First-principles data

Within rev-vdW-DF2, solid Al2(C5H10N)2(Me)4 (C5H10N has SMILES [NH-]C1CCCC1) (crystalline molecular solid of P41212 symmetry, 4 formula units per primitive unit cell) (remark: this method missed its lab check on differences between like compounds; melting and decomposition are ignored; this method overstates metal-organics' vapor pressures, on average over tenfold; this functional's sublimation energies depend on the pseudopotentials) is found to have a log10 of the vapor pressure in Pa at 25 °C of -3.8, a log10 of the vapor pressure in Pa at 100 °C of 0.5, a log10 of the vapor pressure in Pa at 150 °C of 2.6, a log10 of the vapor pressure in Pa at 200 °C of 4.1 and a T<sub>sub</sub>(P<sub>vap</sub> = 1 Torr) of 411 K.
Within r2SCAN+rVV10//rev-vdW-DF2, solid Fe(C8H13SeSi)(C5H5) (C8H13SeSi has SMILES C[Si](C)(C)[Se]c1ccc[cH-]1) (crystalline molecular solid, Pnma symmetry, primitive-cell Z = 4) (remark: the same calculation in rev-vdW-DF2 missed its lab check on differences between like compounds; melting and decomposition are ignored) is found to have a log10 of the vapor pressure in Pa at 25 °C of -1.8, a log10 of the vapor pressure in Pa at 50 °C of -0.4, a log10 of the vapor pressure in Pa at 100 °C of 2.0, a log10 of the vapor pressure in Pa at 150 °C of 3.8 and a T<sub>sub</sub>(P<sub>vap</sub> = 1 Torr) of 377 K.
Within r2SCAN-D4//rev-vdW-DF2, solid Cr(C5H7O3)3 (C5H7O3 has SMILES COC(=O)C=C(C)[O-]) (hypothetical P-1 molecular crystal with 2 formula units in the primitive cell, packing taken from the Al analog) (remark: the same calculation in rev-vdW-DF2 missed its lab check on differences between like compounds; melting and decomposition are ignored; this method overstates metal-organics' vapor pressures, on average over tenfold; a very soft mode may overstate the entropy and pressure) is found to have a log10 of the vapor pressure in Pa at 25 °C of -2.3, a log10 of the vapor pressure in Pa at 75 °C of 1.0, a log10 of the vapor pressure in Pa at 125 °C of 3.4, a log10 of the vapor pressure in Pa at 175 °C of 5.3 and a T<sub>sub</sub>(P<sub>vap</sub> = 1 Torr) of 370 K.
solid C4H10BCl3O (SMILES CC[O+](CC)[B-](Cl)(Cl)Cl) (molecular crystal, space group Pbcn, 8 formula units per primitive cell) was studied in PBE0-D4//rev-vdW-DF2 (remark: the same calculation in rev-vdW-DF2 missed its lab check on differences between like compounds; melting and decomposition are ignored), where its log10 of the vapor pressure in Pa at 25 °C equals 0.8, its log10 of the vapor pressure in Pa at 50 °C equals 1.9, its log10 of the vapor pressure in Pa at 100 °C equals 3.7, its log10 of the vapor pressure in Pa at 150 °C equals 5.0 and its T<sub>sub</sub>(P<sub>vap</sub> = 1 Torr) equals 328 K.
Within r2SCAN-D4//rev-vdW-DF2, solid Zr2(C6H15NSi)2(NMe2)4 (C6H15NSi has SMILES CC(C)(C)[Si](C)(C)[N-2]) (molecular solid, P21/c, 2 f.u. per primitive cell) (remark: the same calculation in rev-vdW-DF2 missed its lab check on differences between like compounds; melting and decomposition are ignored; this method overstates metal-organics' vapor pressures, on average over tenfold) is found to have a log10 of the vapor pressure in Pa at 125 °C of 2.6, a log10 of the vapor pressure in Pa at 175 °C of 4.6 and a log10 of the vapor pressure in Pa at 225 °C of 6.1.
Within PBE0-D4//rev-vdW-DF2, crystalline V(C<sub>5</sub>H<sub>5</sub>)<sub>2</sub>F (molecular solid, P2/c, 4 f.u. per primitive cell) (remark: the same calculation in rev-vdW-DF2 missed its lab check on differences between like compounds; melting and decomposition are ignored; this method overstates metal-organics' vapor pressures, on average over tenfold) is found to have a log10 of the vapor pressure in Pa at 25 °C of -0.5, a log10 of the vapor pressure in Pa at 50 °C of 0.8, a log10 of the vapor pressure in Pa at 100 °C of 2.8, a log10 of the vapor pressure in Pa at 150 °C of 4.3 and a T<sub>sub</sub>(P<sub>vap</sub> = 1 Torr) of 355 K.
solid Cr(C16H22Si2) (C16H22Si2 has SMILES C[Si](C)(c1ccccc1)[Si](C)(C)c1ccccc1) (crystalline molecular solid, Pnma symmetry, primitive-cell Z = 4) was studied in rev-vdW-DF2 (remark: this method missed its lab check on differences between like compounds; melting and decomposition are ignored; this method overstates metal-organics' vapor pressures, on average over tenfold; a very soft mode may overstate the entropy and pressure; this functional's sublimation energies depend on the pseudopotentials), where its log10 of the vapor pressure in Pa at 25 °C equals -3.7, its log10 of the vapor pressure in Pa at 100 °C equals 0.4, its log10 of the vapor pressure in Pa at 150 °C equals 2.3, its log10 of the vapor pressure in Pa at 200 °C equals 3.8 and its T<sub>sub</sub>(P<sub>vap</sub> = 1 Torr) equals 417 K.
Within r2SCAN+rVV10//rev-vdW-DF2, solid indium acetylacetonate (In(acac)3) (hypothetical P21/c molecular crystal with 4 formula units in the primitive cell, packing taken from the Cr analog) (remark: the same calculation in rev-vdW-DF2 missed its lab check on differences between like compounds; melting and decomposition are ignored; a very soft mode may overstate the entropy and pressure) is found to have a log10 of the vapor pressure in Pa at 75 °C of -0.8, a log10 of the vapor pressure in Pa at 125 °C of 1.8 and a log10 of the vapor pressure in Pa at 175 °C of 3.9.